| Compound | Functional | Remark | Energy of the Ru_Rh–V_Rh pair relative to the most stable Ru state there [eV] |
|---|---|---|---|
| diffusion of Ru along the Σ11 (113)[1-10] symmetric tilt GB in fcc Rh | r²SCAN | this method missed its lab check; not relaxed in its magnetic state | 1.53 |